Simulation summary

Q: What does binary-encounter-Bethe (BEB) theory on Hartree-Fock orbitals with an ωB97M-V threshold give for gaseous SbCl2(NHtBu) (name: (tert-butylamido)dichloroantimony) (remark: not checked against measurements)?
A: The total electron ionization cross section at 10 eV is 0.140 Å², the total electron ionization cross section at 12 eV is 0.696 Å², the total electron ionization cross section at 15 eV is 2.78 Å², the total electron ionization cross section at 20 eV is 7.91 Å², the total electron ionization cross section at 30 eV is 15.3 Å² and the total electron ionization cross section at 50 eV is 21.3 Å².

Q: What does G0W0@ωB97X-D3(BJ)//ωB97X-D3(BJ) give for gaseous Co(EtCp) (name: (ethylcyclopentadienyl)cobalt) (remark: not checked against measurements)?
A: The negative of the energy of occupied level 13 relative to vacuum, counted from the highest, degenerate levels grouped is 12.9 eV, the negative of the energy of occupied level 14 relative to vacuum, counted from the highest, degenerate levels grouped is 13.3 eV, the negative of the energy of occupied level 15 relative to vacuum, counted from the highest, degenerate levels grouped is 13.3 eV, the negative of the energy of occupied level 16 relative to vacuum, counted from the highest, degenerate levels grouped is 14.4 eV, the negative of the energy of occupied level 17 relative to vacuum, counted from the highest, degenerate levels grouped is 15.2 eV and the negative of the energy of occupied level 18 relative to vacuum, counted from the highest, degenerate levels grouped is 16.4 eV.

Task: estimate the HSE06 on r²SCAN geometries result for an O atom (bonded to 2 In and 2 Zn; 3.87 Å from the defect) at interstitial H (charge +1; as a hydroxyl; nearest metals In at 2.4 Å, In at 2.4 Å, Ga at 2.4 Å, Zn at 2.6 Å and Zn at 3.2 Å) in amorphous In-Ga-Zn-O (In:Ga:Zn = 3:1:2) (remark: such values missed their lab check; a learned potential made the glass; the sign means little, as η is near 1).
Answer: ¹⁷O quadrupole coupling constant (C_Q) 2.10 MHz

Task: estimate the r²SCAN+rVV10 result for a gain peak (mostly the O-H stretch of hydrogen-bonded OH bonded to Si) in the infrared difference spectrum (after less before, reacting groups only, field normal to the surface, 20 cm-1 line width) of the step O-Si(SiCl3)Cl2* + H2O → O-Si(SiCl3)Cl(OH)* + HCl (earlier: Si2Cl6 binds at O-H and loses Cl as HCl; SiCl3 = trichlorosilyl) on amorphous InGaZnO4 with 6.9 OH per nm² (1.2 nm² cell) (remark: such values missed their lab check in r2SCAN+rVV10; one small patch, and a learned potential made the glass; the product may have lower forms).
Answer: harmonic frequency 3100 1/cm

Task: estimate the r²SCAN+rVV10 on r²SCAN geometries result for one impact of a neutral 25 eV H atom on single-layer WS<sub>2</sub> (at normal incidence, lateral offsets 0.49 Å from S at the top and 1.42 Å from W 1.6 Å down from the top, surface at 0 K, at F<sub>max</sub> on the projectile) (remark: not checked against measurements; the pseudopotentials make the closest collision's repulsion too low; one trajectory, not a mean).
Answer: P.E. w.r.t. the resting slab and a non-interacting projectile 23.13 eV

Task: estimate the HSE06 on r²SCAN geometries result for an In atom (bonded to 5 O; to 6 O without the defect; 3.73 Å from the defect) at an O vacancy (charge 0; the missing O was bonded to 1 Ga and 3 Zn; nearest metals Zn at 1.4 Å, Ga at 1.6 Å, Zn at 2.4 Å, Zn at 2.6 Å and Zn at 3.3 Å) in amorphous In-Ga-Zn-O (In:Ga:Zn = 1:3:6) (remark: such values missed their lab check, which had only other elements; a learned potential made the glass; includes a lasting rearrangement of the glass; the sign means little, as η is near 1).
Answer: ¹¹⁵In NQCC (C_Q) -213 MHz

Q: What does ωB97M-V//r²SCAN+rVV10 give for the reaction CH3* + H* → CH4(g) (recombinative desorption) at two bonded surface atoms (Ga-CH3 and N-H) on (10-10)-oriented GaN with an otherwise clean surface and −1.5% in-plane biaxial strain (1.28 nm² supercell) (remark: not checked against measurements)?
A: The reaction energy to the separated products is 1.79 eV, the ΔE<sub>rxn</sub> (adsorbed products, before desorption) is 1.50 eV and the desorption energy of the gas-phase product is 0.29 eV.

Q: What does r²SCAN + T-matrix and Boltzmann transport give for Co on Al's site in wurtzite AlN (space group P63mc) (charge +2, no free-carrier scattering, 1e20 defects/cm³) (remark: this method missed its lab check on dopants that give free carriers; the defect's scattering is probably a little low)?
A: The mean phonon scattering rate at 2 THz due solely to defect-induced IFC changes is 0.12 ns⁻¹, the mean phonon scattering rate at 3 THz due solely to defect-induced IFC changes is 0.63 ns⁻¹, the mean phonon scattering rate at 4 THz due solely to defect-induced IFC changes is 2.0 ns⁻¹, the mean phonon scattering rate at 6 THz due solely to defect-induced IFC changes is 13 ns⁻¹, the mean phonon scattering rate at 8 THz due solely to defect-induced IFC changes is 64 ns⁻¹ and the mean phonon scattering rate at 12 THz due solely to defect-induced IFC changes is 99 ns⁻¹.